DFT-r2SCAN gives L12 Pt₃Ni a cell length a of 3.852 Å, a ρ of 18.70 g cm⁻³, an average nearest-neighbour interatomic distance of 2.724 Å and a mean nearest-neighbour (NN) distance of platinum for a coordination number of 12 of 2.724 Å.
DD-RSH-CAM predicts that Ca₃MgO₄ (Cmmm) (+1.6% uniaxial strain along [001]) has a calculated minimum direct band gap of 7.259 eV.
PET-MAD-S 1.6 (machine-learned potential) predicts that Cd₃HgZn₂Te₆ (Cm) (+3% biaxial strain in the (100) plane) has a strain energy per atom of 7.689 meV/atom and an average in-plane normal stress (+ tensile, − compressive) of 1.224 GPa.
DFT-HSE06 predicts that BaRhPO₆ (P312) has a softest optical mode frequency at q = 0 (negative if unstable) of 92.27 cm⁻¹.